reaction Mo((CH3)3CN)2(N(CH3)2)2* → Mo((CH3)3CN)2(N(CH3)2)* + N(CH3)2* on Mo(110) precovered with 9.1 NH per nm², cell cross-section 1.75 nm^2 by harmonic transition-state theory on RPBE//rev-vdW-DF2 (remark: the layer rearranges into a higher form than its reference, and a lower one may exist; may be too fast, as any rise to the separated fragments isn't counted) => log10 of the reactive sticking coefficient at 300 °C, neglecting site blocking by the layer -52.9
dissociation of adsorbed O2 into 2 adsorbed O atoms on Rh(111) at a Cl precoverage of 6.0 nm⁻², cell cross-section 1.01 nm^2 by harmonic transition-state theory on r2SCAN+rVV10//rev-vdW-DF2 (remark: the same calculation in rev-vdW-DF2 missed its lab check on clean surfaces' barriers; any barrier to entering the layer is left out; the slab's lower magnetic state isn't used) => log10 of the reactive sticking coefficient at 300 °C, neglecting site blocking by the layer 0.0